Simulation summary

wurtzite GaN in which Mg replaces 2.08% of the cations and O replaces 2.08% of the anions, stress-free, Ga47MgN47O SQS supercell, one configuration by HSE06 (remark: the same calculation in r2SCAN+rVV10 missed its lab check) -> high-frequency dielectric constant perpendicular to the c axis 5.04, high-frequency relative permittivity ε∞ along c 5.17
wurtzite-structure AlN containing 12.5 at.% strontium and 12.5 at.% germanium relative to total cations, stress-free, Al36Sr6Ge6N48 SQS supercell, one configuration by PBEsol (remark: the same calculation in r2SCAN+rVV10 missed its lab check) -> high-frequency dielectric constant perpendicular to the c axis 5.21, high-frequency relative permittivity ε∞ along c 5.32
wurtzite Al0.67Sc0.33N with Ca on 2.08% of the cation sites and Hf on 2.08% of the cation sites, stress-free, one quasi-random Al30Sc16HfCaN48 cell by PBEsol (remark: the same calculation in r2SCAN+rVV10 missed its lab check) -> high-frequency dielectric constant perpendicular to the c axis 5.49, high-frequency relative permittivity ε∞ along c 5.81
wurtzite AlN with Sc on 16.7% of the cation sites, with the dopants filling whole columns along c, stress-free, Al40Sc8N48 cell by HSE06 (remark: the same calculation in r2SCAN+rVV10 missed its lab check) -> high-frequency dielectric constant perpendicular to the c axis 4.46, high-frequency relative permittivity ε∞ along c 4.62